Compound, Space group, Case, Method, Result
alpha-Al2O3, R-3c, "Ca on Al's site next to Ga on Al's site, charge 0, spin 1/2, about C1 symmetry, nucleus: Ca with 6 O at 2.08 to 2.32 Å, part of the defect, 4.13 Å from the atom with the most spin", DD-PBE0 on HSE06 geometries, quadrupole coupling eQVzz/h of ⁴³Ca -4.78 MHz; net spin on the atom (in its Voronoi cell) 0.011 electrons
wurtzite AlN, -, "vacancy on the nitrogen sublattice neighboring aluminum-site calcium, charge +1, spin 1/2, about Cs symmetry, nucleus: Ca with 4 N at 2.19 to 2.87 Å, part of the defect, 3.11 Å from the atom with the most spin", HSE06, quadrupole coupling eQVzz/h of ⁴³Ca -2.68 MHz; field-gradient asymmetry η 0.14; net spin on the atom (in its Voronoi cell) 0.163 electrons; net s spin on the atom (in its PAW sphere) 0.023 electrons; net p spin on the atom (in its PAW sphere) 0.011 electrons; net d spin on the atom (in its PAW sphere) 0.026 electrons